DFT results

[r2SCAN+rVV10] Li3LaY2Te6 (space group C2/m): dNN(Li–Te) = 2.97 Å, dNN(Y–Te) = 3.08 Å, dNN(La–Te) = 3.19 Å